CaAg₂Zn₂ (I4/mmm), indium replacing silver, 1/10 substitution by DFT (r2SCAN) -> unit-cell edge length a 4.244 Å, unit cell dimension c 11.22 Å, mean dopant–neighbour distance over the 8 closest atoms 2.863 Å, atomic volume change ΔΩ/Ω_0 1.270 %